Q: What does GGA-PBEsol give for IrSn4 (Ccce, No. 68)?
A: The a-axis length is 6.326 angstrom, the unit cell dimension b is 11.48 angstrom, the unit-cell parameter c is 6.267 angstrom, the mass per unit volume is 9.735 g/cm³, the average nearest-neighbor distance ⟨d_NN⟩ is 2.744 angstrom and the average distance from Sn to its 9 nearest neighbors is 3.106 angstrom.